DFT results

| Formula | Symmetry | Theory | Magnetization M [μ_B/atom] |
|---|---|---|---|
| Fe3CoGa | R-3m | r²SCAN | 1.84 |
| caesium pentafluorotellurate(IV) | Pnma | r²SCAN | 0.00 |
| Al₁₆Bi₈Se₃₁Te | P1 | HSEsol | 0.00 |
| BiO₆VZn₂ | P-1 | HSEsol | 0.00 |
| BeSiZr₂ | Amm2 | r²SCAN | 0.00 |
| BiCrMgO₅ | P2₁/c | r²SCAN+rVV10 | 0.12 |
| Cd₃In₆Mg₂ | P-1 | r²SCAN | 0.00 |
| Ag₂SnTe₃ | Imm2 | r²SCAN+rVV10 | 0.00 |